m-hafnium(IV) oxide, Sc_Hf-Cuᵢ, net spin 0 μB at charge 0 and 1 μB at charge -1, in a metastable form at charge 0 / HSE06 (remark: one charge is never the lowest (negative U); the host also self-traps holes; such values missed their lab check) / photoluminescence linewidth at 0 K for recombination of a valence-band hole with the defect in charge state -1: 0.54 eV